Computed values

| compound | symmetry | system | functional | result |
|---|---|---|---|---|
| Na2PdTe2 | Cmc21 | - | DFT-r2SCAN | volume 27.5 Å³/atom |
| Ge1 Hg2 Se1 | P-3m1 | - | r²SCAN+rVV10, from the optical spectrum | plasma energy of the free electrons 3.11 eV |
| Ga3 Zr2 | Fdd2 | - | DFT-r2SCAN | energy of formation -0.69 eV/atom |
| In5 Sn2 Sr1 | I4/mmm | wavelength: 532, thickness: 10 | PBEsol, from the optical spectrum | plasma energy of the free electrons 6.35 eV |
| Ca1 H1 Pd3 | Pm-3m | - | DFT-r2SCAN | density 8.51 g/cm³; energy above competing phases 35 meV/atom; cohesive energy 3.86 eV/atom; states at Fermi level 0.26 per eV per atom |
| Pt1 Sn1 Zn1 | F-43m | - | r²SCAN+rVV10 | net moment 0.00 μB/atom |
| Bi1 Nb1 O6 Sr2 | Pc | - | DFT-r2SCAN | net moment 0.00 μB/atom |
| Ge2 Ir2 Th1 | P4/nmm | - | isotropic Eliashberg theory in PBEsol | superconducting temperature by isotropic Eliashberg theory 2.9 K |
| LiTlO2 | I41/amd | - | DFT-r2SCAN | electronic permittivity 5.93; lowest optical vibration 45 cm⁻¹; highest vibration at Γ, with the longitudinal shift 552 cm⁻¹; frequency of Li in step with its own copies 242 cm⁻¹ |
| Be3 O18 Si6 Y2 | P6/mcc | - | DFT-r2SCAN | electronic permittivity 2.51; lowest optical vibration at Γ 71 cm⁻¹; highest vibration at Γ, with the longitudinal shift 1231 cm⁻¹ |
| ordered Cd0.5Zn0.5As2 | F222 | - | HSE06 with spin-orbit coupling | calculated band gap 1.12 eV |
| Hg1 I1 Li1 | Cmcm | - | r²SCAN+rVV10, for the best-conducting or the mean polarisation | energy of the lowest plasmon for the best-conducting or the mean polarisation 1.02 eV |